Calculated properties

When a single Mn adatom on θ-TaN(0001), with a full layer of NH in the places of the next N is calculated with rev-vdW-DF2 (remark: an idealized termination), the distance to the nearest N atom (at the easiest hop's saddle) is 2.05 Å, the height above the clean surface's outermost atom (at the easiest hop's saddle) is 0.46 Å, the Bader charge (at the easiest hop's saddle) is 0.71 e and the magnitude of its Hirshfeld spin moment (at the easiest hop's saddle) is 4.91 μB.
We ran r²SCAN+rVV10 on a top Sc atom (originally bonded to 5 F) carrying 2 PMe3 on ScF3(100) at its fivefold site (1.62 nm² cell) (remark: a state may be metastable; includes a rearrangement of the surface) and found that its Bader charge of the Sc atom is 2.13 e, its total Bader charge of the ligands is 0.33 e, its outward displacement of the Sc atom is 1.38 Å, its length of the Sc atom's shortest bond to the surface is 2.05 Å and its number of the Sc atom's remaining bonds to the surface is 5.
When AlHCl2 adsorbed on Al/Co-terminated CoAl(110) is calculated with r²SCAN+rVV10//rev-vdW-DF2 (remark: the same calculation in rev-vdW-DF2 missed its lab check; the slab's lower magnetic state isn't used), the adsorption energy (negative if bound) is -3.05 eV and the formation energy (against Al(s), HCl(g) and H2(g)) is -4.73 eV.
We ran HSE06 (relaxed in HSE06) + transition-state theory with r²SCAN prefactors on oxygen vacancy (V_O) in amorphous indium gallium zinc oxide with In:Ga:Zn = 4:2:3 (model 4 (168 atoms/cell)) (remark: a learned potential made the glass; not checked against measurements) and found that its activation energy of the defect's diffusivity (charge +2, 100 to 400 °C) is 1.22 eV and its log10 of the diffusivity's Arrhenius prefactor in cm²/s (charge +2, 100 to 400 °C) is -2.2.
When an adatom of Se on the S face on free-standing monolayer WSSe (Janus 2H) is calculated with HSE06 (remark: not checked against measurements), the binding energy of the free neutral atom to the sheet (positive if bound) is 1.00 eV.
When S_Ga in free-standing monolayer GaS is calculated with HSE06 (remark: a further charge may be stable), the most stable charge with Fermi level in mid gap is -1 e, the highest stable charge is 1 e and the lowest stable charge is -1 e.
We ran HSE06 on r²SCAN geometries on an O atom (bonded to 2 In, 1 Ga and 1 Zn; to 2 In and 1 Ga without the defect; 2.67 Å from the defect) at interstitial H (charge -1; as a hydroxyl; nearest metals In at 2.5 Å, In at 2.5 Å, In at 2.7 Å, Zn at 2.8 Å and Zn at 2.8 Å) in InGaZnO4 quenched into the amorphous state at 3 K ps⁻¹ (remark: such values missed their lab check; a learned potential made the glass; it may ionize in a larger cell; metals trap two of the electrons, and in HSE06 such forms are almost never as stable as charge +1; includes a lasting rearrangement of the glass) and found that its quadrupole coupling C_Q of ¹⁷O is 4.36 MHz.
When the Ti vacancy on Si-terminated FeB-type TiSi(110) (top atoms shifted to the lowest form found in the cut's own cell) is calculated with RPBE (remark: not checked against measurements; uses lower magnetic states in which it wasn't relaxed; this form of the face wouldn't be stable in equilibrium), the effective formation energy (against the bulk, stoichiometric crystal at 300 °C) is 0.71 eV.
When O interstitial in amorphous Ga-Zn-O (Ga:Zn = 1:5) (site that forms a peroxide in charge state 0, with O–Zn bond lengths of 1.99 and 2.02 Å for one O and 2.05 and 2.12 Å for the other, EF at the CBM, referenced to ½O2) is calculated with r²SCAN (remark: a learned potential made the glass; not checked against measurements, and a related check on crystals missed; one site in one model), the formation energy (charge 0) is 0.45 eV and the formation energy (charge -2) is -1.51 eV.
We ran HSE06 on a near-interface Si vacancy in a pseudomorphic Si0.5Ge0.5/Si(001) heterostructure (at a depth of 0.7 Å in the Si0.5Ge0.5 from interface 1, with 2 Ge + 2 Si as nearest neighbors) (remark: one site in one model; this method missed its lab check) and found that its transition level above valence band of Si (-1/-2) is 1.06 eV and its transition level below conduction band of Si (-1/-2) is 0.07 eV.
As measured, Al3Ta (phase not stated) has a work function of 3 eV (1500 K, approximate). We ran rev-vdW-DF2 on tantalum trialuminide(213) surface in I4/mmm, no. 139 (outer planes as cut: Al/Ta/Al/Al at depths of 0.0/0.4/0.7/1.1 Å, axes: 3.8 × 3.8 × 8.6 Å) (remark: not checked against measurements) and found that its work function is 4.4 eV.
When the aqueous cleavage of the Si-N bond of SiF3-NHSiH3 (a cluster model of silicon nitride) by NH2OH (by its O) (extra explicit waters: 3, etchant: 1 M, mechanism: associative) is calculated with ωB97M-V/SMD//B3LYP-D4 (remark: this method missed its lab check; no saddle was found, so a constrained structure stands in for it), the Gibbs energy of the first transition state relative to the separated reactants (Si-O forms, 25 °C) is 25.5 kJ/mol.
We ran binary-encounter-Bethe (BEB) theory on Hartree-Fock orbitals with an ωB97M-V threshold on gaseous PO2F (name: fluorodioxophosphorus) (remark: not checked against measurements) and found that its electron-impact ionization rate coefficient (Maxwellian electrons, kT = 2 eV) is 2.6e-17 m³/s, its electron-impact ionization rate coefficient (Maxwellian electrons, kT = 3 eV) is 3.5e-16 m³/s, its electron-impact ionization rate coefficient (Maxwellian electrons, kT = 5 eV) is 3.5e-15 m³/s and its electron-impact ionization rate coefficient (Maxwellian electrons, kT = 10 eV) is 2.6e-14 m³/s.
When a Cl atom (bonded to Si, and to Rh of the surface; one of 4 alike) of intact adsorbed Si2Cl6 on bare Rh(111) (coverage 1.01 per nm²) is calculated with RPBE ΔSCF on r²SCAN+rVV10 geometries (remark: not checked against measurements; at best metastable, as a reacted form is lower), the core-level Cl 2p3/2 binding-energy shift (relative to Cl bonded to Si in gaseous Si2Cl6, after adding the adsorbate-free surface's work function) is -1.30 eV.
When Sr and Ti co-doped wurtzite GaN (8.33% and 8.33% of cation sites, respectively) (zero pressure, single Ga40Sr4Ti4N48 SQS realization, uniform (no nucleation or domain walls) switching through the layered hexagonal structure) is calculated with r²SCAN (remark: not checked against measurements), the switching barrier is 402.7 meV per formula unit, the energy of the reversed state relative to the start, with the dopants left in place is 13.8 meV per formula unit and the spontaneous polarization (half the charge switched along c) is 126.4 μC/cm².
When (3-aminopropyl)triethoxysilane adsorbed on bare β-Mo2N(001) (coverage 0.69 × 10¹⁴ cm⁻², molecular state) is calculated with r²SCAN+rVV10 (remark: the surface is metastable, as it has a lower form), the net Bader charge on the adsorbate is -0.12 e and the work function change on adsorption is -1.44 eV.
When the fragmentation of adsorbed MoO(OH)Cl2 into MoOCl2 and OH adspecies on Si-terminated Mo3Si(110) is calculated with RPBE//rev-vdW-DF2 (remark: this method puts whole depositions too far uphill), the reaction energy (each species adsorbed separately) is -0.22 eV.
We ran HSE06 on substitutional Rh on the Si site in α-silicon nitride (Wyckoff position 6c, coordinated by 4 N at an average distance of 1.74 Å) (remark: less sure for a partly filled d or f shell; the host's gap may be too narrow) and found that its transition level above valence band (+1/0) is 1.55 eV, its transition level below conduction band (+1/0) is 4.58 eV, its transition level above valence band (0/-1) is 2.62 eV, its transition level below conduction band (0/-1) is 3.51 eV, its transition level above valence band (-1/-2) is 3.90 eV and its transition level below conduction band (-1/-2) is 2.23 eV.
We ran r²SCAN on off-center Cl on the Mo site in pentamolybdenum trisilicide in I4/mcm, no. 140 (the 16k Mo site) and found that its relaxation volume (192-site supercell) is 7.1 Å³, its distance from the defect atom to the nearest Mo atom is 2.29 Å, its displacement of the Cl defect atom from the center of its site is 0.76 Å and its Bader charge of the Cl defect atom is -0.71 e.
We ran HSE06 on Co on B's site in BN in F-43m and found that its distance from the Co atom to its nearest neighbour, N (charge +2) is 1.71 Å, its displacement of the Co atom from the lattice site (charge +2) is 0.02 Å, its distance from the Co atom to its nearest neighbour, N (charge +1) is 1.74 Å, its displacement of the Co atom from the lattice site (charge +1) is 0.06 Å, its distance from the Co atom to its nearest neighbour, N (charge 0) is 1.76 Å and its displacement of the Co atom from the lattice site (charge 0) is 0.02 Å.
We ran ωB97M-V//ωB97X-D3(BJ) on gaseous TaF5(NH3) (name: amminepentafluorotantalum) and found that its N 2p share of the orbital emptied by vertical ionization is 47 %, its F 2p share of the orbital emptied by vertical ionization is 44 % and its root-mean-square radius of the orbital emptied by vertical ionization is 1.9 Å.
When the reaction triazole → C2H3N3* (with its ring open; triazole = 1,2,4-triazole) on pristine Cu(111) (10 Pa gas pressure, 0.88 nm² cell) is calculated with transition-state theory on r²SCAN+rVV10 (remark: this method missed its lab check on sticking probabilities; with estimated vibrations), the log10 of the prefactor of the reaction from the adsorbed state in s⁻¹ (250 °C) is 13.0 and the log10 of the rate constant of the reaction from the adsorbed state in s⁻¹ (250 °C) is -2.9.
When the gas-phase ligand exchange Rh(acac)3 + AlH3 → RhH(acac)2 + AlH2(acac) (acac: acetylacetonate) is calculated with ωB97X-D3(BJ), the activation entropy at 298 K and 1 bar (from separated reactants, singlet path) is -141.7 J/(mol K) and the zero-point contribution to the activation enthalpy (from separated reactants, singlet path) is 6.4 kJ/mol.
We ran LDA on hexagonal wurtzite GaN having Ca on 12.5% of its cation sites and compensating vacancies on 4.17% of its N sites (fully relaxed, single Ga42Ca6N46 SQS) (remark: the same calculation in HSE06 missed its lab check) and found that its calculated band gap (counting any defect levels) is 0.2 eV.
We ran LDA on perovskite-type SrTiO3 ((110) film at +1% biaxial strain, space group Cc, pseudocubic axes a ≤ b, single domain at 0 K and fixed strain) (remark: the same calculation in r2SCAN+rVV10 missed its lab check; seems to include a switch that may be irreversible; the cell is polar, so this may be a frozen ferroelectric's response; omits the quantum motion that keeps real SrTiO3 non-polar) and found that its permittivity between fields of ±1 MV/cm (normal to the film) is 239, its polarization induced by 1 MV/cm (normal to the film, in the stiffer sense) is 13.94 μC/cm² and its energy density stored at 1 MV/cm (normal to the film, in the stiffer sense) is 5.41 J/cm³.
We ran r²SCAN+rVV10 on a C atom (in CH3; bonded to 3 H, and to Ru of the surface) of the adsorbed product of the step Pt(MeCp)Me3 → Pt(MeCp)Me2* + Me* on (2×2)-O/Ru(0001) (0.25 ML, hcp hollow) (θ = 0.99 nm⁻²) (remark: the product may have lower forms) and found that its bond length C-H is 1.09 Å, its bond length C-Ru (to the surface) is 2.13 Å and its height above the adsorbate-free surface's top heavy atom is 0.9 Å.
We ran transition-state theory on HSE06-D3(BJ)//r²SCAN+rVV10 on the reaction [C2F3O2]* + Mo(CO)6 → [C2F3O2]Mo(CO)5* + CO at a full inhibitor layer of CF3COOH (bound by CF3COOH + OH* → C2O2F3* + H2O; 3.6 per nm²) on amorphous Al2O3 with 7.2 OH per 100 Å² of surface (10 Pa gas pressure, 1.11 nm² cell) (remark: not checked against measurements; an unconfirmed saddle; one patch of a glass that a learned potential made; the separated products may be too high; the slab has a lower form; with estimated vibrations) and found that its log10 of the net rate per site in s⁻¹, ignoring competing reactions (150 °C) is -13.9, its log10 of the net rate per site in s⁻¹, ignoring competing reactions (250 °C) is -11.2 and its log10 of the net rate per site in s⁻¹, ignoring competing reactions (350 °C) is -9.4.
When a free-standing (110) film of 8 cation layers cut from polar orthorhombic (Pca21) HfO2 (polar axis c, at -1.5% biaxial strain, bare) is calculated with one-shot HSE06 on r²SCAN+rVV10 orbitals and geometries (remark: not checked against measurements; the k-mesh can miss a band edge), the electron affinity (from the bulk band edge, mean of both faces) is 0.67 eV.
We ran r²SCAN+rVV10 on tantalum cluster (n = 6) on a graphene support (most stable cluster geometry obtained, surface reaction not included) (remark: this method missed its lab check) and found that its binding energy per atom against isolated adatoms (positive if bound) is 3.50 eV, its energy to detach one atom as an isolated adatom is 4.31 eV, its energy per atom relative to the bulk metal is 3.05 eV, its binding energy per atom against free atoms (positive if bound) is 5.25 eV, its energy to split into adsorbed clusters of 4 and 2 atoms is 6.16 eV and its energy to split into adsorbed clusters of 3 and 3 atoms is 5.94 eV.
We ran r²SCAN+rVV10 on rescaled rev-vdW-DF2 geometries on a single fluorine atom substituted into the tungsten lattice 4.6 Å beneath the (100) face (F shifts off the site during geometry optimization) (remark: the same calculation in rev-vdW-DF2 missed its lab check on pure metals) and found that its substitution energy (F taken from gaseous HF minus ½ H2, W returned to solid W) is 5.20 eV.
We ran HSE06-D3(BJ)//r²SCAN+rVV10 on the reaction As2(g) → As2* (adsorption of a growth species) on clean InP(110) (1.47 nm² cell) (remark: not checked against measurements) and found that its adsorption energy (negative if bound) is -1.58 eV.
We ran HISS on a near-interface N dangling bond with three Ga back bonds for Si3N4 on polar-oriented GaN (1.0 Å into the GaN from interface 2, the N face, (000-1), of GaN against Si3N4, total charge +1, reaction: N-H + H on an anion → bare N + H2) (remark: one path at one site in one model; the bonds that change differ from those named; the H2 is bound to the site; a doubtful saddle; no saddle lies above both ends; more than one step, with one saddle converged; the path dips below its start; a lower spin state wasn't relaxed; not checked against measurements) and found that its forward barrier is 5.05 eV.